First-principles data

Crystal & Case & Method & Remark & Initial-state O 1s core-level shift (CLS) from the mean O binding energy in the defect-free film [eV] & Change in the atom's initial-state O 1s binding energy on introducing the defect [eV] \\
\hline
non-crystalline InGaZnO$_4$ & O atom (bonded to 3 In and 1 Ga; 3.05 Å from the defect) at an O vacancy holding one H (charge -1; as H on metal; the missing O was bonded to 1 In and 3 Zn; nearest metals In at 1.4 Å, Zn at 2.2 Å, Zn at 2.4 Å, Zn at 3.0 Å and In at 3.2 Å) & r²SCAN & not checked against measurements; a learned potential made the glass; metals trap two of the electrons, and in HSE06 such forms are almost never as stable as charge +1; includes a lasting rearrangement of the glass; without the cell's charged background, about 0.2 eV higher per unit of positive charge; with the core hole its sign may differ & -0.22 & -0.01 \\